Relaxed structures from a DFT study of AsH3 adsorbed on amorphous HfO2 with 6.7 F per nm²

They can include metastable forms and reference structures, such as a clean host or a free molecule. Learned potentials proposed many of the starting structures, and made any amorphous part.

A slab (AsF8H9Hf28O55), relaxed in r2SCAN+rVV10 with the first 49 atoms held:
101
Lattice="11.0452 0 0 -0.3012 10.8186 0 0 0 30" pbc="T T F"
H 3.936 6.808 5
O 4.146 7.473 5.655
H 0.503 1.544 6.021
H 2.618 3.776 6.006
O 1.034 0.885 6.479
O 1.971 3.436 6.627
H 6.892 8.544 6.691
O 1.544 9.102 6.869
O 9.528 8.735 7.066
Hf 3.057 7.979 7.209
H 4.377 10.627 7.22
O 2.018 6.307 7.3
O 4.565 9.685 7.311
O 6.901 8.257 7.61
Hf -0.088 9.996 7.559
O 10.165 4.413 7.75
Hf 2.333 1.742 7.914
O 4.261 1.958 7.916
Hf 1.026 4.792 7.981
H 6.879 6.044 7.958
O 9.872 0.572 8.287
O 6.962 5.309 8.578
O 7.571 2.533 8.751
Hf 8.725 8.243 8.782
O 1.72 0.124 8.932
Hf 5.617 9.168 9.042
O 1.548 3.061 9.13
Hf 8.717 4.309 9.109
O 3.958 7.954 9.117
Hf 5.618 2.347 9.356
O 9.403 6.454 9.389
O 10.53 9.066 9.431
O 5.564 0.263 9.567
Hf 8.797 1.012 9.78
O 7.66 9.826 9.836
O 0.983 5.385 9.872
O 5.046 4.194 9.951
O 6.887 7.56 9.973
O 9.74 2.813 10.215
Hf 6.206 5.764 10.69
O 1.466 8.172 10.661
Hf 0.733 10.249 10.7
Hf -0.152 6.857 10.828
Hf 0.517 3.438 10.92
O 7.726 4.499 10.956
O 4.279 2.079 11.061
O 6.846 1.814 11.203
Hf 3.387 7.977 11.179
O 5.192 9.052 11.168
O 9.954 0.185 11.264
O 0.985 1.502 11.349
O 4.185 6.148 11.361
O 10.292 5.047 11.61
O 2.785 10.201 11.585
Hf 5.149 0.308 11.656
Hf 7.387 8.711 11.736
Hf 4.026 3.967 11.798
O 9.412 8.121 11.804
O 2.041 4.124 12.179
O 6.86 6.84 12.39
O 6.684 10.445 12.519
Hf 7.376 3.161 12.628
O 5.766 4.374 12.657
O 0.429 9.902 12.723
O 0.398 6.863 12.93
Hf 10.746 1.076 12.991
O -0.044 3.158 13.242
O 2.967 8.101 13.233
O 8.813 1.791 13.327
O 3.77 2.773 13.529
O 4.449 0.138 13.58
Hf 10.284 5.134 13.591
O 8.295 4.743 13.758
Hf 10.138 8.615 13.754
Hf 2.226 10.121 13.761
O 7.898 8.68 13.895
O 1.54 1.203 14.025
O 6.431 1.845 14.115
Hf 1.899 3.336 14.119
Hf 7.857 0.183 14.187
Hf 7.501 6.621 14.244
O 9.571 10.519 14.343
O 3.295 5.228 14.371
Hf 1.892 6.87 14.399
O 9.489 6.827 14.619
F 5.478 7.18 14.725
O 0.83 5.04 14.845
Hf 4.589 1.665 14.915
O 0.952 8.629 14.865
F 3.303 0.027 15.64
F 5.219 3.654 15.65
Hf 4.625 5.586 15.757
F 2.84 2.72 15.873
F 6.778 5.663 15.946
F 6.704 10.694 15.923
F 3.161 7.113 16.057
F 4.252 5.299 17.6
As 5.244 1.381 17.749
H 6.572 1.845 18.27
H 5.238 0.031 18.4
H 4.387 2.1 18.751

A slab (AsF8H9Hf28O55), relaxed in r2SCAN+rVV10 with the first 49 atoms held:
101
Lattice="11.0452 0 0 -0.3012 10.8186 0 0 0 30" pbc="T T F"
H 3.936 6.808 5
O 4.146 7.473 5.655
H 0.503 1.544 6.021
H 2.618 3.776 6.006
O 1.034 0.885 6.479
O 1.971 3.436 6.627
H 6.892 8.544 6.691
O 1.544 9.102 6.869
O 9.528 8.735 7.066
Hf 3.057 7.979 7.209
H 4.377 10.627 7.22
O 2.018 6.307 7.3
O 4.565 9.685 7.311
O 6.901 8.257 7.61
Hf -0.088 9.996 7.559
O 10.165 4.413 7.75
Hf 2.333 1.742 7.914
O 4.261 1.958 7.916
Hf 1.026 4.792 7.981
H 6.879 6.044 7.958
O 9.872 0.572 8.287
O 6.962 5.309 8.578
O 7.571 2.533 8.751
Hf 8.725 8.243 8.782
O 1.72 0.124 8.932
Hf 5.617 9.168 9.042
O 1.548 3.061 9.13
Hf 8.717 4.309 9.109
O 3.958 7.954 9.117
Hf 5.618 2.347 9.356
O 9.403 6.454 9.389
O 10.53 9.066 9.431
O 5.564 0.263 9.567
Hf 8.797 1.012 9.78
O 7.66 9.826 9.836
O 0.983 5.385 9.872
O 5.046 4.194 9.951
O 6.887 7.56 9.973
O 9.74 2.813 10.215
Hf 6.206 5.764 10.69
O 1.466 8.172 10.661
Hf 0.733 10.249 10.7
Hf -0.152 6.857 10.828
Hf 0.517 3.438 10.92
O 7.726 4.499 10.956
O 4.279 2.079 11.061
O 6.846 1.814 11.203
Hf 3.387 7.977 11.179
O 5.192 9.052 11.168
O 9.954 0.185 11.264
O 0.985 1.502 11.349
O 4.185 6.148 11.361
O 10.292 5.047 11.61
O 2.785 10.201 11.585
Hf 5.149 0.308 11.656
Hf 7.387 8.712 11.736
Hf 4.026 3.966 11.797
O 9.412 8.121 11.805
O 2.041 4.124 12.179
O 6.86 6.84 12.39
O 6.684 10.445 12.519
Hf 7.375 3.161 12.629
O 5.766 4.374 12.657
O 0.429 9.902 12.723
O 0.398 6.864 12.931
Hf 10.747 1.076 12.991
O -0.044 3.158 13.242
O 2.967 8.101 13.233
O 8.814 1.791 13.327
O 3.77 2.773 13.53
O 4.449 0.139 13.58
Hf 10.284 5.134 13.591
O 8.295 4.743 13.758
Hf 10.139 8.615 13.754
Hf 2.226 10.12 13.761
O 7.898 8.679 13.895
O 1.541 1.203 14.025
O 6.431 1.844 14.117
Hf 1.899 3.336 14.119
Hf 7.858 0.183 14.186
Hf 7.501 6.621 14.244
O 9.572 10.519 14.343
O 3.294 5.228 14.372
Hf 1.892 6.87 14.399
O 9.49 6.827 14.619
F 5.478 7.18 14.726
O 0.83 5.04 14.845
Hf 4.588 1.665 14.916
O 0.952 8.629 14.866
F 3.303 0.027 15.64
F 5.218 3.654 15.652
Hf 4.626 5.587 15.758
F 2.84 2.719 15.873
F 6.778 5.663 15.946
F 6.709 10.693 15.925
F 3.161 7.114 16.057
F 4.252 5.301 17.601
As 5.254 1.369 17.747
H 6.573 1.856 18.269
H 5.283 0.011 18.379
H 4.386 2.054 18.764

A slab (AsF8H9Hf28O55), relaxed in r2SCAN+rVV10 with the first 49 atoms held:
101
Lattice="11.0452 0 0 -0.3012 10.8186 0 0 0 30" pbc="T T F"
H 3.936 6.808 5
O 4.146 7.473 5.655
H 0.503 1.544 6.021
H 2.618 3.776 6.006
O 1.034 0.885 6.479
O 1.971 3.436 6.627
H 6.892 8.544 6.691
O 1.544 9.102 6.869
O 9.528 8.735 7.066
Hf 3.057 7.979 7.209
H 4.377 10.627 7.22
O 2.018 6.307 7.3
O 4.565 9.685 7.311
O 6.901 8.257 7.61
Hf -0.088 9.996 7.559
O 10.165 4.413 7.75
Hf 2.333 1.742 7.914
O 4.261 1.958 7.916
Hf 1.026 4.792 7.981
H 6.879 6.044 7.958
O 9.872 0.572 8.287
O 6.962 5.309 8.578
O 7.571 2.533 8.751
Hf 8.725 8.243 8.782
O 1.72 0.124 8.932
Hf 5.617 9.168 9.042
O 1.548 3.061 9.13
Hf 8.717 4.309 9.109
O 3.958 7.954 9.117
Hf 5.618 2.347 9.356
O 9.403 6.454 9.389
O 10.53 9.066 9.431
O 5.564 0.263 9.567
Hf 8.797 1.012 9.78
O 7.66 9.826 9.836
O 0.983 5.385 9.872
O 5.046 4.194 9.951
O 6.887 7.56 9.973
O 9.74 2.813 10.215
Hf 6.206 5.764 10.69
O 1.466 8.172 10.661
Hf 0.733 10.249 10.7
Hf -0.152 6.857 10.828
Hf 0.517 3.438 10.92
O 7.726 4.499 10.956
O 4.279 2.079 11.061
O 6.846 1.814 11.203
Hf 3.387 7.977 11.179
O 5.192 9.052 11.168
O 9.958 0.181 11.254
O 0.981 1.498 11.355
O 4.181 6.146 11.361
O 10.296 5.04 11.61
O 2.765 10.185 11.581
Hf 5.176 0.323 11.653
Hf 4.037 3.958 11.815
O 9.402 8.12 11.825
Hf 7.384 8.715 11.76
O 2.049 4.098 12.189
O 6.865 6.837 12.389
Hf 7.388 3.187 12.599
O 6.699 10.458 12.562
O 5.776 4.408 12.655
O 0.408 9.888 12.732
O 0.405 6.848 12.933
Hf 10.733 1.056 12.987
O 2.974 8.084 13.238
O 8.798 1.778 13.289
O -0.043 3.138 13.253
O 4.421 0.137 13.534
O 3.8 2.735 13.541
Hf 10.306 5.124 13.596
Hf 2.22 10.104 13.748
O 8.32 4.718 13.765
Hf 10.117 8.605 13.774
O 7.866 8.64 13.941
O 1.527 1.174 14.033
O 6.413 1.937 13.996
Hf 1.921 3.294 14.124
Hf 7.792 0.288 14.239
Hf 7.493 6.592 14.244
O 9.509 10.511 14.338
O 3.314 5.157 14.386
Hf 1.908 6.851 14.406
O 9.49 6.804 14.625
O 0.852 5.014 14.849
F 5.48 7.103 14.772
Hf 4.627 1.592 14.918
O 0.95 8.6 14.868
F 3.337 0.002 15.635
F 6.267 0.142 15.673
F 5.22 3.503 15.813
Hf 4.637 5.484 15.783
F 2.872 2.626 15.869
F 6.784 5.545 15.923
F 3.179 7.046 16.056
H 10.127 2.698 16.296
As 8.782 2.052 16.525
H 8.03 3.34 16.722
F 4.242 5.281 17.626
H 9.011 1.773 17.988

A slab (AsF8H9Hf28O55), relaxed in r2SCAN+rVV10 with the first 49 atoms held:
101
Lattice="11.0452 0 0 -0.3012 10.8186 0 0 0 30" pbc="T T F"
H 3.936 6.808 5
O 4.146 7.473 5.655
H 0.503 1.544 6.021
H 2.618 3.776 6.006
O 1.034 0.885 6.479
O 1.971 3.436 6.627
H 6.892 8.544 6.691
O 1.544 9.102 6.869
O 9.528 8.735 7.066
Hf 3.057 7.979 7.209
H 4.377 10.627 7.22
O 2.018 6.307 7.3
O 4.565 9.685 7.311
O 6.901 8.257 7.61
Hf -0.088 9.996 7.559
O 10.165 4.413 7.75
Hf 2.333 1.742 7.914
O 4.261 1.958 7.916
Hf 1.026 4.792 7.981
H 6.879 6.044 7.958
O 9.872 0.572 8.287
O 6.962 5.309 8.578
O 7.571 2.533 8.751
Hf 8.725 8.243 8.782
O 1.72 0.124 8.932
Hf 5.617 9.168 9.042
O 1.548 3.061 9.13
Hf 8.717 4.309 9.109
O 3.958 7.954 9.117
Hf 5.618 2.347 9.356
O 9.403 6.454 9.389
O 10.53 9.066 9.431
O 5.564 0.263 9.567
Hf 8.797 1.012 9.78
O 7.66 9.826 9.836
O 0.983 5.385 9.872
O 5.046 4.194 9.951
O 6.887 7.56 9.973
O 9.74 2.813 10.215
Hf 6.206 5.764 10.69
O 1.466 8.172 10.661
Hf 0.733 10.249 10.7
Hf -0.152 6.857 10.828
Hf 0.517 3.438 10.92
O 7.726 4.499 10.956
O 4.279 2.079 11.061
O 6.846 1.814 11.203
Hf 3.387 7.977 11.179
O 5.192 9.052 11.168
O 9.951 0.182 11.262
O 0.98 1.493 11.35
O 4.183 6.146 11.36
Hf 5.16 0.321 11.65
O 10.296 5.045 11.615
O 2.77 10.193 11.584
Hf 7.39 8.708 11.748
Hf 4.039 3.96 11.815
O 9.405 8.121 11.823
O 2.056 4.097 12.185
O 6.863 6.838 12.387
O 6.701 10.458 12.532
Hf 7.391 3.184 12.6
O 5.778 4.403 12.656
O 0.412 9.893 12.734
O 0.401 6.853 12.936
Hf 10.736 1.061 12.992
O -0.033 3.142 13.22
O 2.978 8.09 13.234
O 8.799 1.777 13.306
O 4.441 0.125 13.549
O 3.801 2.728 13.541
Hf 10.303 5.118 13.603
O 8.31 4.733 13.752
Hf 10.124 8.61 13.775
Hf 2.225 10.108 13.756
O 7.863 8.658 13.928
O 1.533 1.177 14.032
O 6.419 1.923 13.994
Hf 1.919 3.296 14.124
Hf 7.789 0.251 14.196
Hf 7.493 6.599 14.242
O 3.324 5.162 14.373
Hf 1.913 6.852 14.399
O 9.511 10.517 14.354
O 9.487 6.812 14.626
O 0.865 5.023 14.836
F 5.479 7.112 14.764
Hf 4.637 1.605 14.918
O 0.958 8.607 14.866
F 3.352 0.019 15.642
F 6.385 0.153 15.706
F 5.231 3.514 15.795
Hf 4.639 5.491 15.778
F 2.878 2.641 15.867
F 6.785 5.562 15.922
F 3.179 7.049 16.05
H 8.517 1.606 16.399
As 9.449 2.808 16.515
H 8.318 3.668 17.036
F 4.231 5.276 17.616
H 9.875 2.385 17.905
